Computed values

crystal & symmetry & functional & plasma frequency [eV] & rms Fermi velocity [×10⁵ m/s] & resistivity times mean free path [×10⁻¹⁶ Ω m²] & lowest plasma frequency [eV] & highest plasma frequency [eV] & resistivity times mean free path along best axis [×10⁻¹⁶ Ω m²] \\
\hline
Bi2Rh3Sn & Cmcm, no. 63 & r2SCAN meta-GGA & 5.26 & 6.63 & 12.3 & 4.58 & 5.72 & 10.5 \\
Sr2CuGe2Si & Fmmm & r2SCAN meta-GGA & 1.69 & 4.29 & 77.3 & 1.26 & 1.92 & 59.2 \\